Q: What does r2SCAN give for copper chromium fluoride (Cu5CrF8) in R-3m?
A: The largest on-site spin moment is 2.920 μ_B.

Q: What does PBE+U give for Rb3Mn2VO6 in P-1?
A: The largest on-site spin moment is 3.830 μ_B.